First-principles data

CsNO2 (space group Amm2) was studied in RPA@r2SCAN, where its formation energy per atom equals -1.0 eV atom⁻¹. In the lab, CsNO2 (Pm-3m) shows a formation enthalpy of -85 kcal/mol, or -0.921 eV/atom (298 K).
BiTaSe4 (space group I4_1/a) was studied in r2SCAN+D3(BJ)-ATM, where its directionally averaged hole effective mass (harmonic mean) equals 0.542 m_0.